Computed values

r²SCAN gives GaAu₃Ag₂ (space group No. 15) a net moment of 0.00 μB per atom. r²SCAN predicts that HgMg₂Te₃ (010) (space group No. 44) has a surface energy of 0.30 J/m². r²SCAN predicts that RuHfGe (space group No. 189) has a shear modulus of 102 GPa and a Young's modulus of 261 GPa. r²SCAN predicts that perovskite IrCaO₃ (010) has a surface energy of 1.42 J/m².